Simulation summary

crystal, system, functional, remark, "Hf 4f7/2 binding energy (referenced to the vacuum level of the adsorbate-free surface, calibrated to one measured line) [eV]"
"hydroxylated monoclinic HfO2(-111), with 2.3 terminal OH and 2.3 bridging OH per nm²", "surface Hf atom (bonded to 6 O, and to O of the adsorbate; 1.8 Å below the adsorbate-free surface's top heavy atom; one of 2 alike) beside reacted CO2 (turned into CHO3 (with OH from the slab, on Hf)), coverage 0.76 per nm²", HSE06 ΔSCF on r²SCAN+rVV10 geometries, "its lab check passed, but had no case like this; its calibration, in a metal, may not carry over; other products may be lower; less sure for a transition metal in a compound", 21.44
(101)-oriented α-cristobalite SiO2 with a single-silanol surface concentration of 4.9 × 10¹⁴ cm⁻², "Hf atom (in C9H24HfN3O3; bonded to 3 N, and to 2 O of the surface) of the adsorbed product of the step O-Hf(NEtMe)3* + O3 → O-Hf(NEtMe)2(NMeCHMe-OOOH)* (earlier: Hf(NEtMe)4 binds at O-H and loses NEtMe as HNEtMe), surface coverage 0.61 nm⁻²", HSE06 ΔSCF on r²SCAN+rVV10 geometries, "its lab check passed, but had no case like this; its calibration, in a metal, may not carry over; the product may have lower forms; less sure for a transition metal in a compound", 20.98